Calculated properties

## GaAl2P3, thin (010)-oriented layer, about 12 Å thick ({110} on the underlying cubic axes), with As for the outermost P
HSE06@PBE results
ionisation energy: 5.71 eV

## SrCa [Pm-3m]
PBEsol+D3 results
remark: doubtful
density of states within about 0.4 eV of the Fermi energy: 1.360 states/eV per atom

## NiIrGeSi [Pmm2]
r²SCAN results
cell volume per atom: 13.2 Å³/atom

## CrAsBr [R3m]
optB88-vdW+U results
maximum local spin moment: 2.918 μB